When interstitial H (Hᵢ) in Sb₂Te₃Zn₄ [P-4m2, #115] is calculated with the study of a defect in HSE06 (with r²SCAN+rVV10's lattice and size correction), the defect's donor level by HSE06, below the conduction-band bottom is 1.15 eV, the defect's acceptor level by HSE06, above the valence-band top is 0.39 eV, the defect's deepest level by HSE06, from the nearer band edge is 0.39 eV and the formation energy of interstitial H⁺ at the valence-band top, from H2 gas, by HSE06 is 1.29 eV.
We ran the study of a defect in HSE06 (with r²SCAN's lattice and size correction) on S-site P (P_S) in AlCuS₄Zn₂ [I-42m, #121] and found that its defect's donor level by HSE06, below the conduction-band bottom is 3.06 eV, its defect's acceptor level by HSE06, above the valence-band top is 1.05 eV and its defect's deepest level by HSE06, from the nearer band edge is 1.05 eV.
When an O monovacancy (V_O) in Nd₂O₃ [Ia-3, #206] is calculated with the study of a defect in HSE06 (with r²SCAN's lattice and size correction) (remark: 4f levels left out), the defect's donor level by HSE06, below the conduction-band bottom is 0.98 eV, the defect's acceptor level by HSE06, above the valence-band top is 4.81 eV and the distance of the anion vacancy's deepest level from a band edge, by HSE06 is 1.99 eV.
When Te-site Sb (Sb_Te) in Mg₂SeTe [I-42d, #122] is calculated with the study of a defect in HSE06 (with r²SCAN+rVV10's lattice and size correction), the defect's donor level by HSE06, below the conduction-band bottom is 2.30 eV, the defect's acceptor level by HSE06, above the valence-band top is 1.44 eV and the defect's deepest level by HSE06, from the nearer band edge is 1.44 eV.
We ran the study of a defect in HSE06 (with r²SCAN's lattice and size correction) on O-site N (N_O) in KNb₃O₉Pd [Pnc2, #30] and found that its defect's donor level by HSE06, below the conduction-band bottom is 2.01 eV, its defect's acceptor level by HSE06, above the valence-band top is 0.83 eV and its defect's deepest level by HSE06, from the nearer band edge is 0.83 eV.
We ran the study of a defect in HSE06 (with r²SCAN's lattice and size correction) on an O monovacancy (V_O) in La₃LiO₁₂Sb₂SrZn [P1, #1] and found that its defect's donor level by HSE06, below the conduction-band bottom is 2.49 eV and its distance of the anion vacancy's deepest level from a band edge, by HSE06 is 2.49 eV.